First-principles data

* Co₇RhZn₄B₄ (space group #1): r2SCAN meta-GGA DOS within ~0.4 eV of EF 0.665 states/eV per atom, mixing enthalpy with respect to Cmcm Rh₂ZnB and Cmcm Co₂ZnB 14.93 meV per atom
* ordered Hf₀.₅Ti₀.₅NiCuGa (space group #115), Ga_Ti (q = 0), 32-atom cell: r2SCAN meta-GGA DOS within ~0.4 eV of EF 0.435 states/eV per atom
* TiRhPdCu (space group #47), Ta_Ti, 1 in 8: r2SCAN+SOC (remark: doubtful: it includes the strain energy of another functional's geometry) ΔE_sub 1.05 eV
* ordered Ta₁.₅Nb₂.₅W₃ (space group #38): r2SCAN meta-GGA calculated density 14.72 g cm⁻³, nearest-neighbor distance averaged over all atoms 2.780 Å, a 4.558 Å, lattice parameter b 4.559 Å, cell parameter along the c axis 22.91 Å, average distance from Ta to its 14 nearest neighbors 3.003 Å
* IrCo (space group R-3m), (10-11) surface, 6.8 Å film: HSE12 calculated Eg 0.00 eV
* La₂AuZnSi₂ (space group #187), V_Si (q = 0) (next to 3 Zn), 24-atom cell, from the pure elements: TM (remark: doubtful: it includes the strain energy of another functional's geometry) formation enthalpy 2.68 eV
* ordered AlP₀.₄As₀.₂Sb₀.₄ (space group #44): TASK directional harmonic mean hole mass ⟨1/mh*⟩⁻¹ 0.323 m₀
* Pd₉Sn₂Bi (space group #123), V_Sn (q = 0), 24-atom cell: optB86b-vdW DOS within ~0.4 eV of EF 0.616 states/eV per atom